According to r²SCAN-D4/SMD//B3LYP-D4, the oxidation of the Ge-Ge bond in the GeH(GeH3)(SiH3)-GeH3 cluster (a model for SiGe) by CH3C(O)OOH in aqueous medium (3 further explicit waters, etchant at 1 mol/L, one-step oxidation) (remark: this method missed its lab check; the change with temperature is unreliable; B3LYP-D4 and ωB97M-V disagree, so the saddle may be misplaced; ωB97M-V's barriers for Ge and SiGe are far above those from measured etch rates) has a log10 of the Eyring rate per bond in s⁻¹ (80 °C, 1 mol/L of etchant) of -2.0. At the r²SCAN level, the metal atom (of those within 4 Å) whose 1s level changes most at interstitial H (charge +1) in amorphous oxide of In and Zn in the atomic ratio 2:1 (remark: such values missed their lab check; a learned potential made the glass; some sites aren't minima in HSE06; some sites include a lasting rearrangement of the glass) shows a size of the quadrupole coupling C_Q of ⁶⁷Zn (mean over 14 sites where that is Zn) of 26.2 MHz, a size of the quadrupole coupling C_Q of ⁶⁷Zn (lowest of 14 sites where that is Zn) of 11.7 MHz, a size of the quadrupole coupling C_Q of ⁶⁷Zn (highest of 14 sites where that is Zn) of 49.2 MHz, a scatter (1σ) of the size of the quadrupole coupling C_Q of ⁶⁷Zn (over 14 sites where that is Zn) of 10.4 MHz, a size of the quadrupole coupling C_Q of ⁶⁷Zn (mean over the 9 sites where it's bonded to 4 O) of 26.3 MHz and a size of the quadrupole coupling C_Q of ⁶⁷Zn (mean over the 4 sites where it's bonded to 5 O) of 20.3 MHz. According to HSE06 on r²SCAN geometries, an In atom (bonded to 6 O; 3.70 Å from the defect) at an O vacancy holding one H (charge +1; as H on metal; the missing O was bonded to 1 In, 1 Ga and 2 Zn; nearest metals Ga at 1.9 Å, Zn at 2.3 Å, In at 2.5 Å, Zn at 2.6 Å and Ga at 3.2 Å) in amorphous indium gallium zinc oxide with an atomic ratio of In:Ga:Zn = 3:2:1 (remark: such values missed their lab check, which had only other elements; a learned potential made the glass; includes a lasting rearrangement of the glass) has a quadrupole coupling C_Q of ¹¹⁵In of 305 MHz. At the PBEsol on rescaled r²SCAN geometries level, P_i diffusion in NbSi2 (P6222, #180) (on the way P takes a site of Si and pushes that atom out) (remark: not checked against measurements) shows a migration barrier for diffusion along [001] (without zero-point energy) of 0.66 eV and a migration barrier for diffusion along [001] (with zero-point energy from r2SCAN) of 0.64 eV. According to optB88-vdW//rev-vdW-DF2, the reaction 1/2 [ScI3]2(g) + 5/2 SiH3N(CH3)2(g) → ScSi(s) + 5/2 CH3NCH2(g) + 3/2 SiI2(g) + 5 H2(g) (remark: this method missed its lab check, putting depositions too far uphill) has an electronic reaction energy of 6.84 eV, a reaction free energy with each gas at 1 bar (200 °C) of 2.50 eV, a reaction free energy with each gas at 1 bar (300 °C) of 1.73 eV and a reaction free energy with each gas at 1 bar (400 °C) of 0.96 eV. According to HSE, Se on O's site in monoclinic ZrO2 (P21/c) (charge -1, spin 1/2, on the O site with 3 Zr at a mean 2.09 Å, about C1 symmetry, nucleus: O with 4 Zr at 2.15 to 2.27 Å, 2.27 Å from the atom with the most spin) has an isotropic ¹⁷O hyperfine coupling a of 1.85 MHz, an axial ¹⁷O hyperfine coupling b (A∥ = a + 2b) of -2.01 MHz, a quadrupole coupling eQVzz/h of ¹⁷O of -0.81 MHz, a field-gradient asymmetry η of 0.74, a net spin on the atom (in its Voronoi cell) of 0.023 electrons and a net p spin on the atom (in its PAW sphere) of 0.002 electrons. According to HSE, nitrogen substituting for oxygen in rhombohedral BaTiO3 (with the pure elements as reservoirs) (remark: not checked against measurements) has a formation energy with Fermi level in mid gap of 4.94 eV, a most stable charge with Fermi level in mid gap of -1 e, a formation energy with Fermi level at valence band top (charge +4) of -1.29 eV, a formation energy with Fermi level at valence band top (charge +3) of -0.10 eV, a formation energy with Fermi level at valence band top (charge +2) of 1.67 eV and a formation energy with Fermi level at valence band top (charge -1) of 7.02 eV. At the CCSD(T)//ωB97X-D3(BJ) level, ScCl2⁻ formation by dissociative electron capture on gas-phase Sc(iPr)Cl2, with loss of neutral iPr (remark: not checked against measurements; spin-contaminated) shows a thermochemical threshold energy at 0 K of 1.33 eV. According to ωB97X-D3(BJ), the activated complex in the gas-phase protolytic reaction between TaBr5 and PH3 that yields Ta(PH2)Br4 and HBr (singlet path) has a Ta-Br distance (breaking bond) of 2.87 Å, a Ta-Br Mayer bond order (breaking bond) of 0.47, a H-P distance (breaking bond) of 1.97 Å, a H-P Mayer bond order (breaking bond) of 0.23, a Ta-P distance (forming bond) of 2.57 Å and a Ta-P Mayer bond order (forming bond) of 0.93. According to r²SCAN+rVV10, a single adatom of Ag at a step of type A (square microfacet) on Zn(0001) has a distance to the nearest Zn atom (at the step's foot) of 2.60 Å, a Bader charge (at the step's foot) of -0.18 e and a magnitude of its Hirshfeld spin moment (at the step's foot) of 0.00 μB. At the optB88-vdW//rev-vdW-DF2 level, MoBr2* → MoBr* + Br* on the Si-terminated Mo5Si3(110) surface (remark: this method puts whole depositions too far uphill) shows a reaction energy (each species adsorbed separately) of 0.46 eV. According to HSE06 at r²SCAN's lattice, a pair made of a silicon-on-carbon antisite defect and vanadium substituting for silicon in 4H-SiC (4H polytype, charge +3, Cs symmetry, local vibrational mode: the 2nd highest of 4, mostly of atoms other than the defect's Si, in a phonon gap) (remark: its lab check passed, but had no case like this) has a harmonic wavenumber of 704 cm-1. According to rev-vdW-DF2, HCOOH* → CHOH* + O* on Cp-precovered Rh(111) (1.3 Cp/nm²) (1.57 nm² cell) has a O-C distance in the transition state (breaking bond) of 2.02 Å, a magnitude of the transition state's imaginary frequency (rigid slab) of 372 cm-1, a net Bader charge on the adsorbate in the transition state of -0.60 e and a zero-point correction to the forward barrier of -0.04 eV. At the rev-vdW-DF2 level, adsorbed CO on the Si/Ti-terminated (0001) surface of Ti5Si3 (1.44 nm² cell) (remark: the program warned about an electronic state) shows a work function (0.7 per nm²) of 4.68 eV and a mean Bader charge per adsorbate (0.7 per nm²) of -1.37 e. According to LAK on r²SCAN geometries, an O atom (bonded to 2 Ga and 1 Zn; 3.38 Å from the defect) at an O vacancy (charge +2; the missing O was bonded to 2 Ga and 1 Zn; nearest metals Ga at 1.6 Å, Ga at 2.4 Å, Zn at 2.8 Å, Ga at 3.4 Å and Ga at 3.6 Å) in amorphous oxide of Ga and Zn in the atomic ratio 5:1 (remark: such values missed their lab check; a learned potential made the glass) has a quadrupole coupling C_Q of ¹⁷O of 4.24 MHz. At the optB88-vdW//rev-vdW-DF2 level, the reaction Ir(MeCp)(cod)* → Ir(cod)* + (MeCp)* on Ir(111) precovered with 1.2 (MeCp) per nm² (1.61 nm² cell, cod: 1,5-cyclooctadiene) (remark: the same calculation in rev-vdW-DF2 missed its lab check on clean surfaces' barriers; the path may rise further; any barrier to entering the layer is left out; only an estimate, as no saddle converged) shows an energy of the transition state relative to the gas-phase reactant of 0.05 eV. According to DD-PBE0 on HSE06 geometries, a pair made of aluminum substituting for silicon and boron substituting for silicon in zircon-type HfSiO4 (charge -1, spin 1/2, about Cs symmetry, nucleus: O with 1 Al at 1.73 Å and 2 Hf at 2.04 to 2.15 Å, 2.77 Å from the atom with the most spin, mean of 2 alike) has an isotropic ¹⁷O hyperfine coupling a of -2.42 MHz, an axial ¹⁷O hyperfine coupling b (A∥ = a + 2b) of -3.22 MHz and a net spin on the atom (in its Voronoi cell) of 0.016 electrons. At the GGA-PBEsol level, silver at an interstitial site in cubic CaF2 (in the lowest form on its migration path) (remark: not checked against measurements) shows a relaxation volume (charge 0) of 24.4 Å³. According to RPBE//rev-vdW-DF2, the reaction MoCp2Cl2* → MoCpCl2* + (Cp)* on Mo(110) precovered with 9.1 NH per nm² (1.75 nm² cell) (remark: the layer has a lower arrangement that the search missed; the layer rearranges into a higher form than its reference, and a lower one may exist; the clean surface's value is doubtful; the clean surface was searched harder than the layer; only an estimate, as no saddle converged; it binds differently on the clean surface) has an energy of the transition state less that on the clean surface, both relative to the gas of 2.38 eV. At the ωB97X-D3(BJ) level, the proton-transfer transition state of the gas-phase ligand exchange SnCl4 + CH3C(O)OH → Sn(CH3C(O)O)Cl3 + HCl (singlet path) shows a H-Cl distance (forming bond) of 1.32 Å and a H-Cl Mayer bond order (forming bond) of 0.86. At the LAK on r²SCAN geometries level, a Ga atom (bonded to 4 O; 3.18 Å from the defect) at interstitial H (charge -1; as a hydroxyl; nearest metals Ga at 2.4 Å, Ga at 2.5 Å, Ga at 2.7 Å, Ga at 2.9 Å and Ga at 3.2 Å) in amorphous Ga2O3 (remark: such values missed their lab check; a learned potential made the glass; metals trap two of the electrons; includes a lasting rearrangement of the glass; the sign means little, as η is near 1) shows a quadrupole coupling C_Q of ⁷¹Ga of -8.3 MHz. According to r²SCAN, the (110) surface of VN (Fm-3m) (15.9 Å slab, relaxed in the 1×1 cell, cut between atomic planes 1.45 Å apart, with V and N outermost on both sides, for the N atom 1.51 Å below the outermost atom) (remark: a lower magnetic state may have been missed; in r2SCAN the structure is unstable, or nearly so, even before it's strained; may depend on the slab's thickness; r2SCAN probably overstates the clean faces' magnetism) has an outward displacement from the bulk site of 0.06 Å, a lateral displacement from the bulk site of 0.03 Å, a Bader charge of -1.66 e, a shortest N-V distance of 1.922 Å and an atomic magnetic moment of 0.02 μB. At the LAK on r²SCAN geometries level, InAs (space group F-43m) doped with Sn to 1.1×10²¹ cm⁻³ (6.25% substitution of As) (periodic array of neutral dopants, at the undoped r2SCAN+rVV10 lattice, no spin-orbit coupling) (remark: not checked against measurements) shows a number of free holes per dopant of 1. At the RPBE-D3//r²SCAN+rVV10 level, SiMe3(NMe2) adsorbed on AlN(10-10), with one OH on each top Al and one H on each top N (coverage 1.08 per nm², intact) (remark: not checked against measurements; the surface is metastable, as it has a lower form) shows an adsorption energy (negative if bound) of -0.72 eV.